Simulation summary

LuBi<sub>3</sub>O<sub>6</sub> (Cm), spin polarization neglected
functional: r2SCAN+U
crystal density: 9.12 g/cm3

Ba8Sc3HfTa4O24 (Pm-3m)
functional: r²SCAN
V/N: 14.0 A^3/atom

NaBi<sub>12</sub>AlTe<sub>21</sub> (P3), (0001) face
functional: r²SCAN
molecular H<sub>2</sub>O adsorption energy (DFT, r2SCAN): -0.14 eV

BiRuSe (P21/c), (010) surface
functional: r²SCAN
surface energy γ: 0.92 J m-2

La<sub>4</sub>O<sub>5</sub>Te (I-4)
functional: r²SCAN
V/N: 20.0 A^3/atom

Pt<sub>5</sub>Sb<sub>3</sub> (Pbam), (041) face
functional: r²SCAN
remark: perhaps lowered by a distortion
surface energy γ: 0.54 J m-2

Na<sub>2</sub>CeO<sub>3</sub> (C2/m)
functional: r²SCAN
rigidity modulus: 37 GPa
Young's modulus (Y): 94 GPa

MoPt<sub>5</sub>Si (P4/mmm)
functional: r²SCAN
crystal density: 16.93 g/cm3
E<sub>hull</sub> (compound itself excluded from the hull): 72 meV per atom
E<sub>coh</sub>: 5.98 eV atom⁻¹
density of states at the Fermi level: 0.57 per eV per atom

RbGeB3O7 (Pna21)
functional: HSE
computed lowest direct bandgap: 6.70 eV
computed fundamental gap including spin–orbit effects: 6.70 eV

Cd<sub>3</sub>I<sub>5</sub> (P3m1)
functional: DD-RSH-CAM with spin-orbit coupling
computed E<sub>g</sub>^dir − E<sub>g</sub> (DD-RSH-CAM): 0.28 eV

Ba<sub>2</sub>BeIn<sub>2</sub>Se<sub>6</sub> (Cc)
functional: r2SCAN+rVV10
computed E<sub>g</sub>: 1.49 eV

VW (Fd-3m)
functional: r²SCAN
crystal density: 13.37 g/cm3
E<sub>hull</sub> (compound itself excluded from the hull): 2 meV per atom
E<sub>coh</sub>: 6.40 eV atom⁻¹
density of states at the Fermi level: 0.95 per eV per atom

Cs2HfO2(O2) (C2/c)
functional: r²SCAN
formation energy: -2.36 eV atom⁻¹

TiNb<sub>3</sub>Se<sub>2</sub> (C2/m)
functional: r²SCAN
V/N: 18.5 A^3/atom

Nb<sub>6</sub>Hg<sub>2</sub>Zn (I4/mmm)
functional: r2SCAN+rVV10
crystal density: 10.48 g/cm3
E<sub>hull</sub> (compound itself excluded from the hull): 72 meV per atom
E<sub>coh</sub>: 4.84 eV atom⁻¹
density of states at the Fermi level: 0.56 per eV per atom

CmAs<sub>23</sub>Te<sub>12</sub>Se<sub>24</sub> (Cm)
functional: r2SCAN+rVV10
V/N: 26.4 A^3/atom

Ba1 N2 Ti1 (Cmce, no. 64), (0 1 0) slab
functional: r²SCAN
surface energy γ: 0.50 J m-2

Zn2Be3Te5 (Cmc21)
functional: r²SCAN
formation energy: -0.48 eV atom⁻¹

ScIn<sub>3</sub>O<sub>6</sub> (R-3)
functional: r2SCANh
computed E<sub>g</sub>: 3.37 eV

Sc3Ta3Ru8Sn2 (Pm-3m)
functional: r2SCAN+rVV10
total magnetic moment per atom: 0.00 μ_B/atom

ZnBeSi<sub>2</sub>N<sub>4</sub> (Pc), Ga replacing Be (GaBe)
functional: the study of a defect in HSE06 (on r2SCAN's structures)
E<sub>C</sub> − E<sub>D</sub> for Ga (HSE06): 0.81 eV
defect acceptor charge transition level (CTL) relative to E<sub>V</sub> from the HSE06 hybrid functional: 5.22 eV
ionisation energy of the defect's deepest level with respect to the nearer band edge (HSE06): 0.81 eV

Ta3Ge (I-4), (100) surface
functional: r²SCAN
surface energy γ: 2.64 J m-2

BaCuGe (P63/mmc), (10-13) surface
functional: GGA-PBEsol
work function Φ: 2.77 eV

Ni<sub>12</sub>Ga<sub>4</sub>B (Im-3m)
functional: r²SCAN
formation energy: -0.29 eV atom⁻¹

Sc<sub>4</sub>HfN<sub>5</sub> (I4/mmm), (110) face
functional: r²SCAN
work function Φ: 2.29 eV

Ba<sub>3</sub>Bi<sub>4</sub>O<sub>12</sub> (Im-3m), (211) face
functional: r²SCAN
work function Φ: 4.64 eV

PtP4F12 (I-43m), (100) surface
functional: r2SCAN+rVV10
surface energy γ: 0.12 J m-2

LiSr3AlSb2Se2 (P2/m), (10-1) surface
functional: r2SCAN+rVV10
surface energy γ: 0.62 J m-2

Er<sub>8</sub>WMo<sub>7</sub>O<sub>24</sub> (P2<sub>1</sub>/c), neutral missing Mo atom (VMo), Mo-rich
functional: r2SCAN+U
formation energy: 0.34 eV

WIr<sub>2</sub> (Pnma)
functional: r²SCAN
average energy of a set of vacancies: 3.01 eV

TiMoGa6 (P4/mmm)
functional: r²SCAN
total magnetic moment per atom: 0.00 μ_B/atom

Hg<sub>3</sub>TeS<sub>2</sub> (Cc)
functional: r2SCAN+rVV10
total magnetic moment per atom: 0.00 μ_B/atom